DFT results

| compound | system | functional | remark | result |
|---|---|---|---|---|
| α-cristobalite SiO2(101) slab bearing 4.9 single silanols (≡Si-OH) per square nanometer of surface | band of the antisymmetric Si-C stretch of CH3 bonded to Si (mixed with the motion of the slab's own bonds; rock of CH3 bonded to Si; 2 modes per cell) at the reacting site before the step O-SiMe3* + MoO2Cl2 → O-MoO2Cl* + SiMe3Cl (earlier: SiMe3(NMe2) binds at O-H and loses NMe2 as HNMe2), in-plane cell area of 1.6 nm² | DFT (PBEsol) | not checked against measurements; less sure, as it couples to atoms that were held | IIR per cell (E ⊥ surface) 0.1 km/mol |
| p(2×2) asymmetric-dimer phase of bare Si(100) | band of the C-C stretch of CH3 bonded to C (mixed with the N-C stretch of CH2 bonded to C and N; N-C stretch of CH3 bonded to N; the 2nd highest in wavenumber of 3 such; one mode per cell) at the reacting site after the step Hf(NEtMe)4 → Hf(NEtMe)3* + NEtMe*, in-plane cell area of 1.2 nm² | DFT (PBEsol) | not checked against measurements; the product may have lower forms | IIR per cell (E ⊥ surface) 6.0 km/mol |
| hydroxylated (-111) surface of monoclinic HfO2 with 2.3 terminal OH/nm² and 2.3 bridging OH/nm² | band of the symmetric Mo-F stretch of F bonded to Mo (one mode per cell) at the reacting site before the step O-MoF5* + H2O → O-MoF4(OH)* + HF (earlier: MoF6 binds at O-H and loses F as HF), in-plane cell area of 1.3 nm² | DFT (PBEsol) | not checked against measurements; other bonds also changed, which the equation doesn't show; rough, from few k-points | IR intensity per cell summed over both in-plane directions 84 km/mol |
| (0001) surface of β-Si3N4 bearing 6.0 NH2 and 6.0 NH per square nanometer | band of the symmetric N-H stretch of weakly hydrogen-bonded NH2 bonded to Si (2 modes per cell) at the reacting site after the step N-H* + HfBr4 → N-HfBr3* + HBr, in-plane cell area of 1.5 nm² | DFT (PBEsol) | not checked against measurements; the product may have lower forms | IIR per cell (E ⊥ surface) 32 km/mol |